SnCe3La3Mg [No. 115] by PBEsol+SOC (remark: doubtful: the cell and its end members may not have kept one structure) => ΔE_mix vs. P4/mmm MgLa6Sn and P4/mmm MgCe6Sn 46.78 meV per atom